Simulation summary

tetragonal Y₂P (P4/nmm); r²SCAN; B0 78 GPa
MgIrSn2 (Cmcm), +1.5% uniaxial strain along [001]; LDA; average DOS within approximately ±0.2 eV of the Fermi level 0.298 states/eV per atom
monoclinic ZrMnNi₄Te₆ (Pm); r2SCAN+rVV10 (remark: doubtful); mean bond length between the Mn site and its 10 nearest neighbours 2.822 Å
Sc3Ni2Cu (P-3m1); HISS; average volume per atom 16.2 Å³/atom
ScZn2SbO6 (R3); r²SCAN; enthalpy of formation -2.23 eV atom⁻¹
hexagonal USn (P6₃/mmc); optB86b-vdW; average volume per atom 28.4 Å³/atom
cubic AuSnSb (F4̄3m); HSE06; enthalpy of formation 0.00 eV atom⁻¹
A15 Cr₃Rh (Pm3̄n), +1% equibiaxial strain in (001), other strain components zero; HSE06; calculated Eg 0.00 eV; vs observed: unstrained Cr3Rh (A15, Pm-3n): band gap 0 eV (a metal, no gap)